Relaxed structures from a DFT study of an Al vacancy near the interface of Si3N4 on the polar faces of Al0.25Ga0.75N

They can include metastable forms and reference structures, such as a clean host or a free molecule. Learned potentials proposed many of the starting structures, and made any amorphous part.

A periodic cell (Al19Ga55H21N146Si50, charge -1, net moment 2 μB), relaxed in r2SCAN:
291
Lattice="11.4786 0 0 -0.4415 11.4701 0 -0.3003 -0.2072 23.7841" pbc="T T T"
H 7.256 10.321 0.011
N 10.201 1.206 0.468
N 0.046 6.636 0.536
N 9.177 4.413 0.676
N 6.994 1.986 0.767
N 3.836 2.722 0.826
N 0.752 3.528 0.833
N 6.095 5.032 0.76
N 2.13 8.904 0.826
N 10.566 9.685 0.806
N 4.309 11.086 0.772
N 1.639 0.423 0.931
N 3.109 5.815 0.921
N 8.307 7.376 0.912
N 5.251 8.047 0.897
N 7.468 10.428 0.992
Ga 8.742 2.505 1.237
Al 0.409 1.684 1.347
Ga 10.144 7.862 1.324
Al 9.25 10.973 1.297
Ga 6.541 0.286 1.419
Ga 3.363 0.901 1.428
Ga 5.694 3.194 1.39
Ga 2.586 4.109 1.443
Ga 10.954 4.879 1.394
Ga 7.839 5.578 1.442
Al 4.769 6.276 1.441
Ga 1.798 7.054 1.364
Al 0.844 10.194 1.399
Ga 6.991 8.639 1.537
Ga 3.908 9.335 1.482
N 8.79 2.526 3.241
N 9.228 10.944 3.211
N 0.362 1.765 3.259
N 5.669 3.331 3.344
N 10.966 4.858 3.302
N 10.108 7.849 3.28
N 0.866 10.083 3.308
N 6.533 0.217 3.361
N 3.496 0.964 3.369
N 2.582 4.071 3.384
N 7.83 5.556 3.363
N 4.829 6.337 3.361
N 1.741 7.118 3.357
N 6.953 8.621 3.443
N 3.904 9.325 3.402
Ga 1.692 0.455 3.908
Ga 10.095 1.249 3.924
Ga 6.999 2.023 3.934
Ga 0.812 3.535 3.949
Al 3.048 5.839 3.925
Ga 10.547 9.658 3.913
Ga 3.907 2.766 3.977
Ga 9.207 4.294 3.951
Al 6.092 5.065 3.971
Ga -0.027 6.62 3.99
Ga 8.338 7.351 3.975
Al 5.221 8.087 4.009
Al 2.147 8.861 3.981
Ga 7.459 10.444 3.966
Ga 4.349 11.15 4.027
N 3.005 5.859 5.846
N 1.701 0.474 5.88
N 10.091 1.235 5.866
N 6.988 1.968 5.899
N 3.898 2.773 5.903
N 0.785 3.569 5.892
N 9.261 4.309 5.899
N 6.114 5.055 5.854
N -0.023 6.575 5.939
N 8.344 7.371 5.908
N 5.199 8.139 5.886
N 2.178 8.86 5.874
N 10.535 9.664 5.857
N 7.429 10.465 5.915
N 4.378 11.129 5.961
Al 6.545 0.22 6.536
Ga 0.391 1.752 6.508
Ga 8.764 2.505 6.517
Ga 5.665 3.269 6.542
Ga 2.578 4.061 6.521
Al 10.993 4.814 6.525
Ga 7.88 5.567 6.5
Ga 4.782 6.332 6.521
Al 1.731 7.112 6.497
Ga 10.121 7.892 6.537
Ga 6.983 8.654 6.505
Al 3.9 9.378 6.521
Ga 0.842 10.161 6.506
Ga 9.219 10.929 6.539
Ga 3.465 0.981 6.586
N 6.558 0.214 8.434
N 0.224 1.911 8.412
N 10.999 4.821 8.42
N 7.84 5.57 8.432
N 1.742 7.102 8.387
N 6.954 8.633 8.446
N 3.934 9.337 8.412
N 0.787 9.947 8.426
N 3.593 1.069 8.454
N 8.745 2.516 8.456
N 5.647 3.322 8.493
N 2.625 4.028 8.481
N 4.84 6.335 8.478
N 10.108 7.927 8.477
N 9.219 10.926 8.49
Ga 9.209 4.321 9.033
Ga -0.029 6.627 9.036
Ga 8.32 7.371 9.024
Al 5.232 8.109 9.039
Ga 10.062 1.234 9.142
Ga 6.963 2.005 9.094
Al 3.904 2.761 9.101
Al 6.121 5.053 9.056
Ga 3.039 5.824 9.099
Ga 7.433 10.417 9.085
Ga 4.281 11.161 9.056
Ga 0.874 3.552 9.163
Ga 2.197 8.86 9.154
Ga 10.541 9.723 9.238
N 6.134 5.02 10.944
N 8.348 7.39 10.931
N 5.213 8.107 10.927
N 3.909 2.776 11.018
N 9.197 4.319 10.956
N 2.973 5.848 11.044
N -0.011 6.652 10.959
N 7.441 10.414 11.04
N 4.256 11.061 11.007
N 10.067 1.301 11.069
N 7.035 1.984 11.065
N 0.825 3.509 11.14
N 2.184 8.818 11.111
N 10.557 9.762 11.228
Ga 10.97 4.873 11.534
Ga 6.468 0.163 11.585
N 1.666 0.487 11.568
Ga 3.437 0.969 11.588
Al 8.779 2.585 11.589
Ga 7.864 5.629 11.589
Ga 4.79 6.287 11.566
Ga 10.105 7.911 11.613
Ga 6.988 8.609 11.576
Al 3.931 9.286 11.639
Al 0.34 1.732 11.746
Ga 5.68 3.248 11.656
Al 1.678 7.077 11.691
Ga 2.606 4.061 11.797
Ga 9.129 11.035 11.781
Ga 0.951 10.143 11.939
H -0.052 1.772 13.297
N 6.092 -0.1 13.399
H 4.078 1.267 13.413
N 8.893 2.961 13.395
N 10.786 5.194 13.462
N 8.075 5.783 13.504
N 4.997 6.126 13.462
N 10.001 7.817 13.507
N 6.983 8.284 13.462
N 1.405 7.118 13.565
N 4.055 8.687 13.584
N 5.597 3.204 13.698
N 2.955 4.27 13.669
N 9.007 0 13.81
H -0.024 4.528 13.881
Si 9.133 4.568 13.944
N 1.571 9.773 13.878
H 6.564 3.421 13.956
Si 8.4 7.422 14.013
H 4.251 9.624 13.977
Si -0.209 6.832 14.123
Si 5.49 7.625 14.054
Si 4.571 4.654 14.203
Si 5.429 1.269 14.314
H 0.404 2.682 14.287
Si 2.385 8.312 14.349
H 9.306 10.983 14.361
Si 6.93 11.189 14.488
Si 8.78 1.728 14.566
N 0.547 3.391 15.035
N 7.185 1.376 15.091
Si 2.174 3.888 15.13
Si 0.897 10.591 15.133
N 1.509 0.801 15.368
N 10.666 10.638 15.546
N 9.195 4.332 15.614
N 3.367 2.719 15.713
N 8.47 7.861 15.722
N 4.617 0.405 15.774
N 10.058 1.839 15.774
N 5.691 7.648 15.769
N 6.583 10.173 15.799
N 4.712 4.824 15.944
N -0.378 6.789 15.879
Si 10.602 3.455 16.036
N 2.807 8.029 16.041
Si -0.124 0.812 16.115
Si 3.01 1.156 16.147
H 9.048 5.133 16.214
N 1.957 5.243 16.266
Si 7.036 8.59 16.299
Si 4.543 3.326 16.825
Si 9.812 7.59 16.755
Si 4.377 7.918 16.769
N 1.288 10.038 16.787
Si 5.253 10.853 16.773
H 6.384 2.007 16.87
Si 0.503 5.743 17.012
Si 3.458 5.381 17.058
Si -0.368 10.211 17.168
N 4.251 9.557 17.416
N 11.062 4.207 17.48
Si 2.512 9.161 17.465
N 5.698 2.337 17.56
H 6.811 6.048 17.698
N 2.579 1.346 17.796
N 10.307 8.918 17.806
N -0.162 0.329 17.86
N 9.399 6.441 17.95
N 6.86 0.111 18.032
N 4.071 6.684 17.966
N 7.091 8.759 18.017
N 3.51 3.99 18.057
H 2.01 0.618 18.198
H 8.755 2.139 18.476
N 0.609 6.74 18.452
Si 7.929 5.996 18.651
Si 7.375 10.354 18.736
Si 2.667 2.73 18.789
Si 10.057 3.886 18.914
Si 5.93 1.271 18.994
N 9.627 2.206 18.997
N 8.352 4.432 19.198
Si 10.568 6.511 19.23
N 2.11 8.841 19.205
Si 10.354 0.687 19.277
N 8.978 10.668 19.373
Si 10.113 9.296 19.505
Si 6.502 8.124 19.577
Si 4.277 6.275 19.682
N 4.98 -0.058 19.811
N 1.288 3.027 19.818
Si 1.608 7.263 19.801
N 10.924 4.977 19.942
N 3.789 2.311 19.997
N 5.428 4.905 20.026
N 2.566 5.854 20.137
N 7.5 6.862 20.109
N 4.896 7.922 20.137
N 6.391 2.479 20.218
N 9.906 7.77 20.181
N 6.639 9.753 20.176
Si 7.107 4.045 20.291
N 2.141 0.315 20.372
Si 1.72 10.06 20.442
Si 1.122 4.651 20.468
N -0.027 9.888 20.465
Si 3.774 0.746 20.649
Si 4.89 3.371 20.606
Si 4.784 9.74 20.657
Si 1.127 1.597 20.905
N 10.986 0.938 20.999
H -0.385 10.707 20.973
Si 8.697 7.375 21.326
N 0.71 7.369 21.424
H 0.171 8.234 21.381
N 3.142 9.878 21.536
Si 7.264 10.097 21.771
N 8.368 0.286 22.015
N 7.35 4.318 22.032
N 0.775 4.83 22.184
N 9.547 6.032 22.22
N 8.21 8.75 22.179
N 4.074 0.945 22.329
N 4.512 3.65 22.266
N 5.535 10.153 22.263
H 7.567 0.827 22.364
Si 9.808 1.26 22.37
N 1.668 2.299 22.392
N 10.108 3.04 22.375
H 5.48 6.145 22.389
Si -0.16 6.243 22.501
Si 8.959 4.407 22.686
Si 5.769 4.753 22.791
Si 4.053 10.833 22.808
Si 3.425 2.417 22.89
Si 0.371 3.352 22.895
H 1.905 8.675 23.588
H 10.213 9.451 23.566
H 7.948 7.328 23.686
H 4.983 7.898 23.66

A periodic cell (Al19Ga55H21N146Si50, net moment 3 μB), relaxed in r2SCAN:
291
Lattice="11.4786 0 0 -0.4415 11.4701 0 -0.3003 -0.2072 23.7841" pbc="T T T"
H 7.255 10.324 0.015
N 10.196 1.206 0.471
N 0.043 6.636 0.537
N 9.174 4.413 0.679
N 6.99 1.987 0.774
N 3.832 2.722 0.831
N 0.749 3.528 0.836
N 6.091 5.033 0.764
N 2.126 8.905 0.83
N 10.562 9.687 0.81
N 4.305 11.087 0.775
N 1.635 0.424 0.939
N 3.104 5.815 0.931
N 8.303 7.377 0.914
N 5.246 8.048 0.901
N 7.465 10.429 0.997
Ga 8.74 2.505 1.239
Al 0.404 1.686 1.349
Ga 10.14 7.863 1.323
Al 9.246 10.974 1.301
Ga 6.537 0.287 1.42
Ga 3.359 0.901 1.431
Ga 5.69 3.196 1.392
Ga 2.58 4.108 1.446
Ga 10.951 4.88 1.396
Ga 7.836 5.579 1.443
Al 4.764 6.276 1.443
Ga 1.793 7.055 1.366
Al 0.839 10.195 1.401
Ga 6.987 8.639 1.538
Ga 3.903 9.335 1.484
N 8.787 2.526 3.247
N 9.224 10.947 3.217
N 0.356 1.766 3.263
N 5.664 3.331 3.349
N 10.963 4.857 3.307
N 10.103 7.85 3.282
N 0.861 10.084 3.313
N 6.529 0.217 3.366
N 3.491 0.964 3.377
N 2.577 4.07 3.391
N 7.825 5.557 3.366
N 4.825 6.338 3.366
N 1.736 7.12 3.362
N 6.948 8.623 3.446
N 3.899 9.327 3.407
Ga 1.682 0.456 3.904
Ga 10.094 1.25 3.93
Ga 6.996 2.024 3.931
Ga 9.202 4.295 3.949
Al 3.042 5.84 3.921
Ga 10.542 9.659 3.913
Ga 3.903 2.768 3.974
Ga 0.806 3.532 3.956
Al 6.088 5.066 3.971
Ga -0.032 6.621 3.987
Ga 8.334 7.352 3.973
Al 5.216 8.088 4.009
Al 2.14 8.863 3.982
Ga 7.455 10.445 3.965
Ga 4.346 11.149 4.021
N 3 5.859 5.848
N 1.69 0.474 5.883
N 10.09 1.236 5.877
N 6.982 1.969 5.903
N 3.893 2.77 5.91
N 0.78 3.565 5.904
N 9.254 4.31 5.9
N 6.107 5.055 5.857
N -0.029 6.577 5.94
N 8.338 7.372 5.91
N 5.192 8.141 5.89
N 2.172 8.863 5.88
N 10.529 9.665 5.86
N 7.421 10.467 5.919
N 4.37 11.133 5.968
Al 6.541 0.223 6.531
Ga 3.448 0.975 6.533
Ga 0.384 1.752 6.548
Ga 8.761 2.507 6.512
Ga 5.663 3.271 6.534
Ga 2.57 4.064 6.516
Al 10.986 4.816 6.52
Ga 7.876 5.569 6.494
Ga 4.776 6.332 6.516
Al 1.724 7.113 6.49
Ga 10.115 7.893 6.531
Ga 6.978 8.655 6.501
Al 3.893 9.377 6.519
Ga 0.832 10.161 6.512
Ga 9.213 10.93 6.535
N 6.54 0.22 8.44
N 3.642 1.08 8.437
N 10.989 4.83 8.417
N 7.831 5.57 8.431
N 1.736 7.107 8.385
N 6.946 8.636 8.447
N 3.928 9.337 8.417
N 0.789 9.979 8.436
N 0.275 1.86 8.454
N 8.736 2.518 8.457
N 5.633 3.314 8.496
N 2.616 4.032 8.484
N 4.833 6.333 8.478
N 10.1 7.932 8.476
N 9.207 10.93 8.492
Ga 9.203 4.324 9.022
Ga -0.038 6.633 9.026
Ga 8.315 7.372 9.015
Al 5.229 8.103 9.035
Ga 10.078 1.244 9.109
Ga 6.966 2.01 9.091
Al 3.898 2.804 9.123
Ga 0.852 3.545 9.127
Al 6.116 5.055 9.05
Ga 3.029 5.832 9.092
Ga 2.182 8.864 9.142
Ga 7.431 10.415 9.082
Ga 4.303 11.128 9.08
Ga 10.54 9.727 9.219
N 9.195 4.323 10.949
N 6.132 5.02 10.943
N 8.346 7.393 10.925
N 5.211 8.106 10.925
N 3.904 2.779 11.026
N 2.971 5.853 11.041
N -0.012 6.661 10.952
N 7.442 10.416 11.043
N 4.257 11.063 11.023
N 10.065 1.303 11.059
N 7.035 1.989 11.066
N 0.82 3.522 11.129
N 2.184 8.82 11.106
N 10.565 9.769 11.229
Ga 10.962 4.888 11.522
Ga 6.482 0.169 11.589
N 1.699 0.482 11.559
Al 0.328 1.758 11.625
Al 8.781 2.591 11.577
Ga 5.685 3.254 11.648
Ga 7.865 5.632 11.585
Ga 4.788 6.287 11.563
Ga 10.098 7.91 11.607
Ga 6.987 8.606 11.572
Al 3.933 9.279 11.639
Ga 3.535 0.997 11.742
Al 1.675 7.074 11.686
Ga 2.601 4.075 11.795
Ga 9.133 11.034 11.778
Ga 0.935 10.077 11.958
H 0.249 1.525 13.232
N 6.1 -0.05 13.408
H 3.989 1.221 13.362
N 8.946 2.948 13.384
N 10.793 5.202 13.454
N 8.078 5.776 13.5
N 5.003 6.118 13.459
N 9.998 7.82 13.5
N 6.982 8.283 13.457
N 1.401 7.135 13.558
N 4.057 8.69 13.578
N 5.588 3.171 13.714
N 2.954 4.273 13.664
N 9.022 -0.003 13.809
H -0.015 4.534 13.867
Si 9.148 4.567 13.935
N 1.571 9.794 13.865
H 6.555 3.405 13.963
Si 8.399 7.419 14.012
H 4.257 9.621 13.981
Si -0.212 6.838 14.122
Si 5.493 7.621 14.054
Si 4.563 4.657 14.211
H 0.443 2.649 14.304
Si 2.388 8.317 14.345
Si 5.522 1.307 14.377
H 9.318 10.974 14.363
Si 6.949 11.184 14.489
Si 8.813 1.725 14.566
N 0.549 3.388 15.01
N 7.222 1.383 15.107
Si 2.174 3.895 15.127
Si 0.894 10.592 15.139
N 1.515 0.8 15.375
N 10.667 10.638 15.549
N 9.198 4.321 15.604
N 3.368 2.727 15.706
N 8.468 7.859 15.719
N 4.638 0.434 15.764
N 10.082 1.834 15.766
N 5.691 7.652 15.765
N 6.588 10.176 15.795
N 4.708 4.83 15.944
N -0.381 6.791 15.875
Si 10.609 3.454 16.03
N 2.806 8.033 16.031
Si -0.115 0.804 16.14
Si 3.016 1.167 16.147
H 9.038 5.114 16.21
N 1.951 5.248 16.254
Si 7.037 8.589 16.302
Si 4.539 3.335 16.834
Si 9.807 7.585 16.756
Si 4.376 7.922 16.764
N 1.286 10.027 16.778
Si 5.263 10.86 16.778
H 6.405 2.039 16.902
Si 0.5 5.748 17.011
Si 3.447 5.388 17.058
Si -0.369 10.2 17.172
N 4.247 9.568 17.399
N 11.069 4.205 17.471
Si 2.511 9.16 17.469
N 5.694 2.35 17.571
H 6.811 6.046 17.695
N 2.587 1.348 17.794
N 10.3 8.914 17.806
N -0.153 0.32 17.869
N 9.399 6.433 17.946
N 6.854 0.117 18.033
N 4.062 6.692 17.962
N 7.086 8.764 18.015
N 3.497 3.996 18.053
H 2.03 0.613 18.201
N 0.607 6.743 18.448
H 8.738 2.138 18.511
Si 7.927 5.992 18.652
Si 7.371 10.357 18.739
Si 2.667 2.73 18.794
Si 10.058 3.884 18.912
Si 5.918 1.274 19.006
N 9.635 2.205 18.986
N 8.353 4.427 19.198
Si 10.567 6.51 19.23
N 2.109 8.843 19.203
Si 10.355 0.685 19.285
N 8.976 10.669 19.37
Si 10.108 9.294 19.509
Si 6.501 8.124 19.579
Si 4.275 6.275 19.683
N 4.977 -0.062 19.812
N 1.291 3.025 19.821
Si 1.606 7.263 19.802
N 10.927 4.975 19.936
N 3.802 2.305 19.987
N 5.425 4.903 20.021
N 2.565 5.854 20.134
N 7.498 6.86 20.107
N 4.893 7.922 20.133
N 6.396 2.477 20.226
N 9.902 7.767 20.179
N 6.637 9.754 20.178
Si 7.108 4.044 20.295
N 2.139 0.317 20.369
Si 1.717 10.062 20.444
Si 1.123 4.651 20.471
N -0.029 9.887 20.462
Si 4.892 3.37 20.611
Si 3.772 0.743 20.652
Si 4.781 9.738 20.662
Si 1.125 1.596 20.91
N 10.985 0.936 21.002
H -0.388 10.704 20.974
Si 8.694 7.372 21.328
N 0.707 7.368 21.42
H 0.167 8.233 21.379
N 3.138 9.879 21.537
Si 7.261 10.096 21.775
N 8.366 0.286 22.015
N 7.347 4.321 22.034
N 0.773 4.83 22.184
N 9.546 6.03 22.219
N 8.208 8.748 22.178
N 4.071 0.946 22.331
N 4.508 3.651 22.267
N 5.531 10.151 22.265
H 7.562 0.828 22.355
Si 9.804 1.26 22.375
N 1.665 2.299 22.395
N 10.106 3.039 22.377
H 5.474 6.145 22.39
Si -0.162 6.243 22.503
Si 8.956 4.407 22.688
Si 5.764 4.755 22.794
Si 4.05 10.833 22.812
Si 3.422 2.417 22.895
Si 0.368 3.352 22.897
H 1.901 8.676 23.592
H 10.209 9.454 23.569
H 7.943 7.33 23.688
H 4.978 7.898 23.664

A periodic cell (Al19Ga55H21N146Si50, charge +1, net moment 4 μB), relaxed in r2SCAN:
291
Lattice="11.4786 0 0 -0.4415 11.4701 0 -0.3003 -0.2072 23.7841" pbc="T T T"
H 7.254 10.318 0.016
N 10.196 1.207 0.469
N 0.043 6.637 0.537
N 9.173 4.414 0.679
N 6.989 1.987 0.773
N 3.832 2.723 0.832
N 0.749 3.529 0.836
N 6.09 5.033 0.766
N 2.126 8.905 0.83
N 10.562 9.687 0.81
N 4.303 11.089 0.775
N 1.635 0.425 0.938
N 3.102 5.814 0.94
N 8.302 7.376 0.917
N 5.246 8.048 0.903
N 7.464 10.428 0.998
Ga 8.738 2.506 1.241
Ga 10.138 7.864 1.325
Al 9.246 10.973 1.301
Ga 6.538 0.287 1.422
Ga 3.359 0.901 1.435
Al 0.403 1.686 1.351
Ga 5.69 3.194 1.397
Ga 10.95 4.879 1.399
Ga 7.836 5.579 1.447
Al 4.767 6.278 1.448
Ga 1.79 7.059 1.37
Al 0.839 10.194 1.402
Ga 2.578 4.104 1.451
Ga 6.987 8.639 1.542
Ga 3.903 9.336 1.486
N 8.786 2.524 3.248
N 9.224 10.945 3.218
N 0.356 1.764 3.265
N 10.963 4.856 3.309
N 10.103 7.848 3.284
N 0.861 10.083 3.313
N 6.529 0.216 3.367
N 3.491 0.963 3.379
N 5.664 3.329 3.353
N 2.577 4.069 3.395
N 7.824 5.554 3.369
N 4.823 6.335 3.369
N 1.737 7.117 3.364
N 6.948 8.62 3.45
N 3.899 9.326 3.409
Ga 1.682 0.453 3.904
Ga 10.093 1.248 3.929
Ga 6.996 2.021 3.933
Al 3.042 5.838 3.925
Ga 10.542 9.657 3.912
Ga 3.903 2.765 3.977
Ga 0.805 3.53 3.956
Ga 9.202 4.293 3.95
Al 6.087 5.064 3.973
Ga -0.032 6.619 3.988
Ga 8.334 7.35 3.974
Al 5.216 8.086 4.01
Al 2.141 8.862 3.983
Ga 7.455 10.442 3.965
Ga 4.345 11.148 4.023
N 1.691 0.47 5.885
N 10.09 1.233 5.877
N 6.982 1.965 5.906
N 3.893 2.766 5.916
N 0.78 3.562 5.907
N 9.254 4.306 5.903
N 6.106 5.051 5.861
N 3 5.854 5.853
N -0.028 6.573 5.943
N 8.338 7.368 5.912
N 5.192 8.136 5.893
N 2.171 8.858 5.882
N 10.529 9.662 5.861
N 7.421 10.463 5.92
N 4.369 11.129 5.971
Al 6.541 0.218 6.528
Ga 3.448 0.97 6.537
Ga 0.384 1.747 6.537
Ga 8.761 2.503 6.51
Ga 5.663 3.267 6.534
Ga 2.57 4.059 6.516
Al 10.985 4.813 6.519
Ga 7.876 5.565 6.493
Ga 4.776 6.328 6.516
Al 1.724 7.109 6.491
Ga 10.115 7.889 6.529
Ga 6.978 8.65 6.498
Al 3.893 9.373 6.518
Ga 0.832 10.156 6.509
Ga 9.213 10.926 6.531
N 6.541 0.213 8.44
N 3.634 1.071 8.444
N 0.265 1.864 8.449
N 10.989 4.824 8.42
N 7.83 5.565 8.433
N 1.737 7.099 8.391
N 6.946 8.629 8.447
N 3.928 9.33 8.419
N 0.79 9.973 8.437
N 8.738 2.513 8.458
N 5.633 3.308 8.501
N 2.616 4.025 8.491
N 4.831 6.326 8.485
N 10.101 7.926 8.477
N 9.209 10.924 8.491
Ga 9.202 4.319 9.019
Al 6.116 5.049 9.048
Ga -0.039 6.628 9.024
Ga 8.315 7.367 9.01
Al 5.229 8.097 9.031
Ga 10.072 1.236 9.11
Ga 6.967 2.002 9.085
Al 3.899 2.793 9.117
Ga 0.851 3.545 9.126
Ga 3.03 5.824 9.09
Ga 2.183 8.857 9.138
Ga 7.432 10.408 9.074
Ga 4.304 11.122 9.072
Ga 10.54 9.72 9.213
N 9.194 4.317 10.949
N 6.133 5.014 10.948
N 8.345 7.387 10.924
N 5.21 8.097 10.926
N 3.907 2.769 11.033
N -0.013 6.655 10.954
N 7.447 10.407 11.037
N 4.26 11.053 11.02
N 10.067 1.298 11.06
N 7.036 1.98 11.067
N 0.821 3.517 11.136
N 2.972 5.838 11.057
N 2.183 8.809 11.107
N 10.566 9.762 11.226
Ga 10.957 4.884 11.519
Ga 6.487 0.156 11.577
N 1.699 0.477 11.567
Al 0.325 1.752 11.64
Al 8.781 2.585 11.575
Ga 5.693 3.247 11.635
Ga 7.869 5.629 11.579
Ga 4.793 6.283 11.556
Ga 10.096 7.906 11.601
Ga 6.988 8.601 11.565
Al 3.931 9.271 11.632
Ga 3.535 0.977 11.724
Al 1.671 7.068 11.683
Ga 2.605 4.055 11.763
Ga 9.136 11.026 11.769
Ga 0.932 10.071 11.945
H 0.213 1.574 13.248
N 6.112 -0.073 13.399
H 4.021 1.221 13.355
N 8.933 2.948 13.384
N 10.777 5.202 13.451
N 8.062 5.775 13.501
N 4.986 6.117 13.466
N 9.993 7.816 13.498
N 6.976 8.281 13.454
N 1.408 7.104 13.566
N 4.05 8.683 13.579
N 5.602 3.167 13.73
N 2.987 4.243 13.699
N 9.032 -0.01 13.804
H -0.036 4.531 13.862
Si 9.133 4.566 13.936
N 1.556 9.771 13.862
H 6.578 3.388 13.957
Si 8.394 7.418 14.012
H 4.249 9.617 13.976
Si -0.222 6.833 14.123
Si 5.487 7.631 14.056
Si 4.623 4.653 14.237
H 0.443 2.674 14.3
Si 2.386 8.308 14.349
Si 5.547 1.286 14.354
H 9.332 10.97 14.356
Si 6.963 11.167 14.48
Si 8.818 1.716 14.556
N 0.536 3.41 15.014
N 7.228 1.369 15.097
Si 0.889 10.586 15.133
Si 2.133 3.942 15.172
N 1.52 0.8 15.357
N 10.666 10.644 15.547
N 9.182 4.326 15.607
N 4.639 0.465 15.747
N 3.322 2.776 15.729
N 8.464 7.861 15.718
N 10.083 1.84 15.76
N 5.688 7.652 15.766
N 6.586 10.175 15.794
N -0.386 6.797 15.875
Si 10.591 3.464 16.038
N 4.732 4.836 15.96
N 2.806 8.032 16.035
Si -0.117 0.808 16.133
Si 3.019 1.165 16.12
H 9.021 5.123 16.209
N 1.952 5.281 16.27
Si 7.036 8.589 16.307
Si 9.803 7.593 16.759
Si 4.378 7.937 16.767
N 1.285 10.033 16.772
Si 5.269 10.874 16.775
H 6.415 2.042 16.9
Si 4.566 3.354 16.851
Si 0.484 5.766 17.023
Si 3.456 5.41 17.07
Si -0.369 10.207 17.172
N 4.241 9.587 17.384
N 11.069 4.216 17.471
Si 2.507 9.169 17.471
N 5.698 2.348 17.566
H 6.814 6.049 17.694
N 2.591 1.365 17.769
N 10.298 8.921 17.805
N -0.142 0.332 17.864
N 6.853 0.124 18.029
N 3.495 3.997 18.04
N 9.4 6.44 17.95
N 4.074 6.705 17.967
N 7.082 8.768 18.017
H 1.955 0.661 18.122
H 8.731 2.147 18.527
N 0.602 6.756 18.452
Si 7.927 5.997 18.655
Si 7.371 10.363 18.739
Si 2.668 2.73 18.798
Si 10.057 3.892 18.916
Si 5.917 1.274 19.016
N 9.64 2.212 18.978
N 8.355 4.433 19.198
Si 10.565 6.518 19.24
N 2.112 8.849 19.199
Si 10.357 0.693 19.285
N 8.978 10.679 19.36
Si 10.107 9.302 19.509
Si 6.504 8.131 19.585
Si 4.281 6.287 19.695
N 4.98 -0.06 19.809
N 1.298 3.031 19.819
Si 1.605 7.271 19.805
N 10.931 4.981 19.936
N 3.821 2.303 19.966
N 5.422 4.904 20.011
N 2.567 5.859 20.124
N 7.497 6.863 20.109
N 4.895 7.931 20.138
N 6.402 2.482 20.224
N 9.898 7.777 20.183
N 6.641 9.761 20.178
N 2.141 0.328 20.349
Si 7.114 4.048 20.299
Si 1.718 10.072 20.437
Si 1.124 4.656 20.475
N -0.027 9.895 20.456
Si 3.773 0.743 20.65
Si 4.897 3.372 20.614
Si 4.782 9.744 20.666
Si 1.124 1.599 20.91
N 10.986 0.941 20.997
H -0.387 10.709 20.972
Si 8.693 7.377 21.334
N 0.708 7.371 21.417
H 0.171 8.239 21.379
N 3.136 9.891 21.531
Si 7.261 10.104 21.779
N 8.365 0.292 22.013
N 7.346 4.326 22.034
N 0.777 4.834 22.185
N 9.547 6.033 22.218
N 8.204 8.754 22.179
N 4.07 0.952 22.326
N 4.505 3.654 22.265
N 5.529 10.158 22.264
H 7.563 0.834 22.359
Si 9.804 1.264 22.38
N 1.666 2.302 22.392
N 10.107 3.043 22.375
H 5.469 6.144 22.388
Si -0.162 6.246 22.507
Si 8.957 4.409 22.692
Si 5.764 4.756 22.8
Si 4.049 10.84 22.814
Si 3.421 2.42 22.898
Si 0.367 3.355 22.898
H 1.901 8.676 23.593
H 10.209 9.454 23.57
H 7.94 7.327 23.69
H 4.979 7.898 23.666
